Calculated properties

1. an extra Al atom in amorphous GeSe2, charge +1, mean over cells: r²SCAN+rVV10 on r²SCAN geometries (remark: not checked against measurements; a learned potential made the glass; the guest binds to a flaw of the glass in some cells; charge or spin leaves the guest in some cells; a lower path may be missing) effective migration barrier over 10 Å, measured from the lowest site 2.50 eV
2. SF₆ on hydroxylated β-Ga₂O₃(010) (5.8 terminal and 5.8 bridging OH per nm²), associative (non-dissociative) adsorption at 0.73 nm⁻²: HSE06-D3//r²SCAN+rVV10 (remark: not checked against measurements) adsorption energy, defined as E(adsorbate/surface) − E(surface) − E(free adsorbate) -0.29 eV
3. GaN, W on the Ga site (W_Ga), charge +2, spin 1/2, about Cs symmetry, nucleus: Ga with 4 N at 1.91 to 2.06 Å, 3.2 Å from the atom with the most spin, mean of 2 alike: PBEsol on HSE06 geometries ⁶⁹Ga quadrupole coupling constant 35.8 MHz, ∫(ρ↑ − ρ↓) dV over the atom's Voronoi cell 0.005 electrons
4. elementary step Rh(MeNC(Me)NMe)(CO)₂* → Rh(CH₃NC(CH₃)NCH₂)(CO)₂* + H* on an B-precovered (23.5 nm⁻²) Rh(111) slab, 1.57 nm² cell, Me-amd: N,N'-dimethylacetamidinate: rev-vdW-DF2 (remark: this method missed its lab check on clean surfaces' barriers; the layer has a lower arrangement that the search missed; the surface itself rearranges; the search may have missed a lower arrangement of the layer; it binds differently on the clean surface; the clean surface's cell may differ in width) difference in gas-referenced transition-state energy between the covered and clean surfaces (covered − clean) 0.40 eV
5. alpha-Al₂O₃ [R3̄c, no. 167], F on the O site adjacent to N on the O site (F_O–N_O), charge -1, spin 1/2, about C1 symmetry, nucleus: O with 4 Al at 1.84 to 2.09 Å, 2.09 Å from the atom with the most spin: r²SCAN on HSE06 geometries (remark: this charge is never the stable one; in a test radical the isotropic part was over 25% off the all-electron value) isotropic ¹⁷O hyperfine constant A_iso -61.8 MHz, axial component of the ¹⁷O hyperfine tensor, (A∥ − A_iso)/2 -3.78 MHz
6. an O vacancy holding one H in amorphous In-Sn-Zn oxide (In:Sn:Zn = 3:1:2): hybrid DFT (HSE06) (remark: a learned potential made the glass; not checked against measurements; only 6 of 12 sites gave a value; in r2SCAN it would probably ionise first at some sites) standard deviation over sites of the lowest single-hop migration barrier for H moving between metal atoms, charge state +1 0.59 eV
7. AuAl₂ [Fm3̄m, no. 225], vacancy-mediated migration of Co, on the Al sublattice, in a pair with one Al vacancy: optB86b-vdW on r²SCAN geometries m_Co at the TS 0 Bohr magnetons
8. polar orthorhombic (Pca21) Hf₀.₇₅Zr₀.₂₅O₂ with Mg on 3.12% of the cation sites and compensating vacancies on 1.56% of the O sites, stress-free, Hf₂₃Zr₈MgO₆₃ SQS supercell, one configuration: hybrid DFT (HSE06) (remark: not checked against measurements) average high-frequency dielectric constant ε∞ 4.42
9. amorphous In-Ga-O with In:Ga = 1:1, O atom (bonded to 4 In; 3.77 Å from the defect) at an O vacancy (charge +2; the missing O was bonded to 3 In and 1 Ga; nearest metals In at 2.1 Å, Ga at 2.2 Å, In at 2.3 Å, In at 2.6 Å and Ga at 3.4 Å): DFT (r2SCAN) (remark: such values missed their lab check; a learned potential made the glass) ¹⁷O NMR quadrupolar coupling parameter C_Q 1.91 MHz, quadrupolar asymmetry 0.86
10. CuAu-ordered GaAlAs₂ [P4̄m2, no. 115], Nb on the Al site (Nb_Al), ordered phase of the alloy: hybrid DFT (HSE06) lowest thermodynamically stable charge state 0.00 e
11. isolated Mg adatom at the A-type step (square microfacet) of Zn(0001): transition-state theory on PBEsol with r²SCAN+rVV10's prefactor (remark: the same calculation in r2SCAN+rVV10 missed its lab check on barriers; only a scale, as the barrier is under 3 kT) k_edge per path for hopping along the step foot (T = 100 °C) 2.1e+11 s⁻¹, k_edge per path for hopping along the step foot (T = 250 °C) 4.6e+11 s⁻¹, k_edge per path for hopping along the step foot (T = 400 °C) 7.1e+11 s⁻¹
12. monoclinic HfO2 [P21/c], Cu on Hf's site, charge -2, 1 unpaired electron, Cu relaxed off the site, no free-carrier scattering, 1e20 defects/cm³: HSE06 (partly with r²SCAN force constants) + T-matrix and Boltzmann transport (remark: the same calculation in r2SCAN missed its lab check on dopants that give free carriers; the defect's scattering is probably a little low; leaves out scattering by the defect's spin or reorientation; the host's anharmonic force constants fit less well than usual) mean defect scattering rate of 1.5 THz phonons 7.1 ns⁻¹, mean defect scattering rate of 2 THz phonons 24 ns⁻¹, mean defect scattering rate of 3 THz phonons 71 ns⁻¹, mean defect scattering rate of 4 THz phonons 79 ns⁻¹, mean defect scattering rate of 6 THz phonons 90 ns⁻¹, mean defect scattering rate of 8 THz phonons 100 ns⁻¹